DFT results

[TASK] IrN2 (space group P21/c), B substituting for N (site 1 of 2), 1 in 24: theoretical E_LUMO − E_HOMO = 0.000 eV